DFT results

## MoPt9Sn2 (P4/mmm)
DFT (r2SCAN) results
theoretical band gap with spin-orbit coupling: 0.00 eV

## SnSbAs2 (Cm)
r2SCAN+rVV10 results
width of hyperbolic range: 0.57 eV
mean interband ε2 from 800 to 2500 nm: 24